We ran rev-vdW-DF2 on AlCl3 adsorbed on Al-terminated Al3Ta(110) precovered with 5.7 I per nm² (1.4 nm² cell) (remark: this method missed its lab check on clean surfaces; it binds differently on the clean surface) and found that its change in adsorption energy from the clean surface (positive if weaker) is 1.20 eV. We ran r2SCAN on HSE06 geometries on Ga on Al's site next to a vacancy of Al in wurtzite AlN (P63mc) (charge 0, spin 3/2, about Cs symmetry, nucleus: Ga with 4 N at 1.92 to 1.95 Å, part of the defect, 3.75 Å from the atom with the most spin) and found that its quadrupole coupling eQVzz/h of ⁶⁹Ga is -7.66 MHz and its net spin on the atom (in its Voronoi cell) is -0.003 electrons. We ran HISS on the Hf_Si point defect near the HfO<sub>2</sub>/Si(001) interface (2.7 Å into the Si from interface 2, the lower (001) face of Si against HfO2, at a site bonded to 4 Si) (remark: one site in one model; one charge is only metastable; not converged with the cell's size) and found that its transition level above valence band of Si (0/-1) is 1.64 eV. When the reaction CCHCHCHCC* → CCHCHCHC* + C* on Al/Ru-terminated RuAl(110) is calculated with rev-vdW-DF2, the C-C distance in the transition state (breaking bond) is 1.87 Å, the magnitude of the transition state's imaginary frequency (rigid slab) is 392 cm-1, the net Bader charge on the adsorbate in the transition state is -2.45 e and the zero-point correction to the forward barrier is -0.07 eV. When the gas-phase dissociative ionization e⁻ + TiCl2(NMe2)2 → TiCl2(NMe2) + NMe2⁺ (rearranged) + 2 e⁻ is calculated with PBE0-D3(BJ)//ωB97X-D3(BJ) (remark: not checked against measurements), the thermochemical threshold energy at 0 K is 8.92 eV. When the reaction N-H* + ZrCl4 → N-ZrCl3* + HCl (first ligand exchange) on TiN(111), with a full layer of NH in the places of the next N (0.93 nm² simulation cell) is calculated with r2SCAN+rVV10, the length of the new Zr-N bond in the product is 2.11 Å. When hydrogen in an interstitial position complexed with a substitutional nitrogen atom in diamond (carbon) (charge +1, C3v symmetry, local vibrational mode: the only one, mainly a stretch of N-H) is calculated with r²SCAN (remark: rough, as the stretch pulls hard on its neighbours), the isotope shift of the harmonic wavenumber (D in place of the defect's H) is -733.0 cm-1 and the harmonic H/D wavenumber ratio (D in place of the defect's H) is 1.393. We ran r²SCAN on an O atom (bonded to 4 In; 3.33 Å from the defect) at an O vacancy holding one H (charge +1; as H on metal; the missing O was bonded to 3 In and 1 Ga; nearest metals Ga at 1.8 Å, In at 2.2 Å, In at 2.5 Å, In at 2.8 Å and In at 3.6 Å) in amorphous InGaZnO_x (In/Ga/Zn molar ratio 10/1/1) (remark: such values missed their lab check; a learned potential made the glass; the structure isn't a minimum in HSE06) and found that its quadrupole coupling C_Q of ¹⁷O is -0.80 MHz and its field-gradient asymmetry η is 0.60. When the sublimation Zr2(C12H22N2Si2)2(NMe2)4(s) → Zr2(C12H22N2Si2)2(NMe2)4(g) (C2/c phase, molecular solid, 2 formula units in each primitive cell) is calculated with r2SCAN+rVV10//rev-vdW-DF2 (remark: the same calculation in rev-vdW-DF2 missed its lab check on differences between like compounds), the static sublimation energy (no vibrations) is 209.1 kJ/mol and the sublimation enthalpy at 298 K (estimated as the static energy minus 2RT) is 204.1 kJ/mol. We ran r2SCAN+rVV10 on a surface O atom (bonded to O and 2 Ti; 1.5 Å below the adsorbate-free surface's top heavy atom) beside reacted XeF2 (split into Xe (with no bond to the surface) and 2 × F (on Ti)) on OH-terminated anatase TiO<sub>2</sub>(001) (4.7 terminal OH nm⁻²) (coverage = 0.78/nm2) (remark: the real surface's full reconstruction is left out; other products may be lower) and found that its bond length O-O is 1.44 Å, its shortest bond length O-Ti is 1.87 Å and its longest bond length O-Ti is 2.39 Å. We ran rev-vdW-DF2 on MoS<sub>2</sub> (2H, freestanding monolayer, 2% biaxial compression) with Ti in place of one Mo atom (remark: such values missed their lab check) and found that its transition level above valence band (+1/0) is -0.21 eV, its transition level below conduction band (+1/0) is 2.02 eV, its transition level relative to the vacuum level (+1/0) is -6.27 eV, its transition level above valence band (0/-1) is 0.63 eV, its transition level below conduction band (0/-1) is 1.18 eV and its transition level relative to the vacuum level (0/-1) is -5.43 eV. When an O atom (bonded to 1 In, 2 Ga and 1 Zn; to 2 Ga and 1 Zn without the defect; 2.54 Å from the defect) at an O vacancy (charge 0; the missing O was bonded to 1 In and 2 Ga; nearest metals Ga at 1.3 Å, In at 1.9 Å, Ga at 2.0 Å, Zn at 3.3 Å and Ga at 3.4 Å) in amorphous InGaZnO_x (In/Ga/Zn molar ratio 1/4/1) is calculated with HSE06 on r2SCAN geometries (remark: such values missed their lab check; a learned potential made the glass), the quadrupole coupling C_Q of ¹⁷O is -3.63 MHz. When a Ga atom (bonded to 4 O; 3.55 Å from the defect) at interstitial H (charge +1; as a hydroxyl; nearest metals Ga at 2.4 Å, Ga at 2.4 Å, Ga at 3.0 Å, Ga at 3.1 Å and In at 3.4 Å) in amorphous ternary oxide containing indium and gallium in a mole ratio of 1 to 2 is calculated with LAK on r2SCAN geometries (remark: such values missed their lab check; a learned potential made the glass), the quadrupole coupling C_Q of ⁷¹Ga is -14.8 MHz. When gaseous Co(OH) (name: hydroxocobalt) is calculated with binary-encounter-Bethe (BEB) theory on Hartree-Fock orbitals with an ωB97M-V threshold (remark: not checked against measurements; its ionization threshold is unsure; spin-contaminated), the total electron-impact ionization cross section at 10 eV is 0.375 Å², the total electron-impact ionization cross section at 12 eV is 0.741 Å², the total electron-impact ionization cross section at 15 eV is 1.43 Å² and the total electron-impact ionization cross section at 20 eV is 2.48 Å². When niobium on the zirconium site complexed with chlorine on the oxygen site in monoclinic zirconia (P2<sub>1</sub>/c, #14) (charge -1, spin 1/2, on the O site with 3 Zr at a mean 2.09 Å, about C1 symmetry, nucleus: Zr with 7 O at 2.11 to 2.31 Å, 3.02 Å from the atom with the most spin) is calculated with PBEsol on HSE06 geometries (remark: hardly checked against measurements for such a metal; the isotropic part lacks core polarization), the axial ⁹¹Zr hyperfine coupling b (A∥ = a + 2b) is 0.98 MHz. When a gallium-site vacancy complexed with zirconium on the gallium site in monoclinic gallium oxide (Ga sites with 4 O ligands, mean bond length 1.84 Å, and 4 O ligands, mean bond length 1.84 Å, net spin moment 2 μB when the charge is +2 and 1 μB when it is +1) is calculated with HSE06 + one-dimensional multiphonon theory (remark: the same atoms are lower as another defect; one charge is never the lowest (negative U); the pair isn't bound at some charges; the carrier changes its orbital on the way; one vibration describes it poorly; from an extrapolated curve; other routes probably dominate; such values missed their lab check badly, and real capture can be far faster), the direct multiphonon capture cross-section at 300 K (electron capture at charge +2) is 6e-17 cm², the direct multiphonon capture cross-section at 150 K (electron capture at charge +2) is 6.2e-17 cm², the direct multiphonon capture cross-section at 450 K (electron capture at charge +2) is 5.5e-17 cm², the direct multiphonon capture coefficient at 300 K (electron capture at charge +2) is 1.4e-09 cm³/s and the activation energy of the capture cross-section near 300 K (electron capture at charge +2) is 0.00 eV.